Ti$_2$NbAl$_3$ (Cmmm, orthorhombic) / DFT-PBEsol / ΔE$_f$: -0.39 eV atom⁻¹
Hg4ZnSe2Te3 (Imm2), +3% shear strain between [001] and [010] / DFT-r2SCAN / strain energy per atom: 1.858 meV/atom / shear stress: 0.629 GPa